Calculated properties

Calculations on Fe$_{31}$RhPd$_{32}$ (I4/mmm) with r2SCAN yield a shear elastic modulus of 70 GPa and a Young's modulus of elasticity of 186 GPa.